Calculated properties

| Crystal | Symmetry | System | Method | Result |
|---|---|---|---|---|
| SrHOI | P63mc | (11-20) surface, 6.3 Å film | PBEsol | ionisation energy 5.82 eV |
| Pt2LaGe | Pnma | - | PET-OMAD-S (machine-learned potential) | enthalpy of formation -1.00 eV atom⁻¹ |